DFT results

evGW0 predicts that Na<sub>2</sub>TeO<sub>3</sub> (sodium tellurate(IV)) (P2<sub>1</sub>/c) has a theoretical band-gap energy of 6.00 eV.
r²SCAN+rVV10 gives TaInSe<sub>2</sub> (P-6m2) a volumetric mass density of 8.49 g/cm3, an energy above the convex hull of competing phases of 16 meV per atom, a cohesive energy of the solid of 4.83 eV per atom and a N(E<sub>F</sub>) of 0.35 per eV per atom.
r2SCAN predicts that Ga<sub>2</sub>Ba<sub>4</sub>O<sub>7</sub> (P2<sub>1</sub>/c) has an E<sub>f</sub> of -2.66 eV per atom.
r²SCANh gives Ga<sub>8</sub>Mg<sub>16</sub>SbP<sub>7</sub>N<sub>32</sub> (Cm) a theoretical band-gap energy of 3.69 eV.
r²SCAN+rVV10 predicts that CrBi<sub>7</sub>Sb<sub>24</sub>S<sub>48</sub> (P1) has a modulus of rigidity of 16 GPa and a Young modulus of 40 GPa.
r2SCAN predicts that U<sub>3</sub>TlO<sub>9</sub> (P6/mmm) has an E<sub>f</sub> of -3.04 eV per atom.
r²SCAN+rVV10 gives a (001)-oriented surface of InScS<sub>3</sub> (I4<sub>1</sub>/amd) (atoms: as cut) an ionization potential (semilocal DFT) of 5.69 eV and a semi-local DFT electron affinity (EA) of 3.82 eV.
band alignment in G0W0 (on r²SCAN's bands) predicts that the (110) surface of MgGeAs2 (I-42d) (atoms: as cut) has an IP (G0W0) of 5.60 eV and an E<sub>vac</sub> − E<sub>CBM</sub> (G_0W_0) of 4.00 eV.
DD-r²SCANH with spin-orbit coupling gives Cd5Se4S (I-4m2) a DD-r2SCANH minimum direct gap minus fundamental gap of 0.00 eV.
r2SCAN predicts that the (10-1) surface of ScTi4N6 (C2/m) has a surface formation energy of 1.03 J/m2.
DD-r²SCANH with spin-orbit coupling predicts that CaAg2O4 (I41/a) has a DD-r2SCANH minimum direct gap minus fundamental gap of 0.08 eV.
r2SCAN gives a (210)-oriented surface of double perovskite MoMnBa<sub>2</sub>O<sub>6</sub> (Fm-3m) a surface formation energy of 0.98 J/m2.
r²SCAN+rVV10 gives BiIn2AsS6 (P21) a volumetric mass density of 5.03 g/cm3, an energy above the convex hull of competing phases of 43 meV per atom and a cohesive energy of the solid of 3.42 eV per atom.
derived from a search for surface states (r²SCAN) gives Sr2ZnUO6 (P21/c) (remark: may differ on a face or cut of like energy) a semi-local surface gap normalised to the bulk value, E<sub>g</sub>,surf/E<sub>g</sub>,bulk of 81 %.
r2SCAN gives a (101)-oriented surface of kesterite copper zinc tin selenide a surface formation energy of 0.42 J/m2.
r2SCAN gives Ta4CoBe (I422) an E<sub>f</sub> of -0.15 eV per atom.